Task: estimate the ωB97X-D3(BJ) result for gaseous GeS (name: germanium monosulfide).
Answer: Ge-S distance 1.998 Å

Q: What does B3LYP-D4/C-PCM give for the third intermediate in the aqueous oxidation of the Ge-S bond of GeH2(OH)-SGeH3 (a cluster model of GeS2) by H2O2 (3 further explicit waters, etchant at 1 mol/L, multistep oxidation; at this point: adduct after the oxidant has split)?
A: The Ge-S distance (bond to the leaving group) is 2.364 Å.